DFT results

At the HSE level, orthorhombic MnIr<sub>2</sub> (space group Cmmm) (uniaxial strain ∥ [010]: +2.4%) shows an atomic volume of 14.3 Å^3/atom.
According to MACE-MPA-0 (machine-learned potential), trigonal Ga<sub>4</sub>N<sub>2</sub>AsSb (space group P3m1) has an elastic stiffness coefficient c<sub>11</sub> of 64.78 GPa, an elastic stiffness coefficient c<sub>12</sub> of 20.97 GPa, an elastic stiffness coefficient c<sub>13</sub> of 20.09 GPa, an elastic stiffness coefficient c<sub>33</sub> of 73.73 GPa and an elastic stiffness coefficient c<sub>44</sub> of -0.33 GPa.
At the HSE06+D3(BJ) level, rhombohedral In<sub>3</sub>N<sub>2</sub> (space group R-3m) shows a density of states within about 0.2 eV of the Fermi energy of 0.097 states/eV per atom, a G<sub>H</sub> of 69.82 GPa, an E<sub>VRH</sub> of 178.2 GPa, an elastic stiffness coefficient c<sub>11</sub> of 245.1 GPa, an elastic stiffness coefficient c<sub>12</sub> of 84.37 GPa and an elastic stiffness coefficient c<sub>13</sub> of 67.63 GPa.
According to r²SCAN, rhombohedral CsPS<sub>2</sub> (space group R-3m) has a hole effective mass m<sub>h</sub>* harmonically averaged over directions of 0.514 mₑ.